Calculated properties

Q: What does r2SCAN+rVV10 give for Ni2CuTe3 in P21/m, #11?
A: The field gradient Vzz (Cu) is 1.44 ×10²¹ V/m², the field gradient's asymmetry (Cu) is 0.01, the quadrupole coupling size (Cu) is 7.66 MHz and the highest NQR line (Cu) is 3.83 MHz.

Task: estimate the r2SCAN result for Al3MnSc2 in R-3m, #166.
Answer: field gradient Vzz (Sc) 1.53 ×10²¹ V/m², field gradient's asymmetry (Sc) 0.31, quadrupole coupling size (Sc) 8.15 MHz, highest NQR line (Sc) 1.73 MHz, field gradient Vzz (Mn) -0.84 ×10²¹ V/m² and field gradient's asymmetry (Mn) 0.35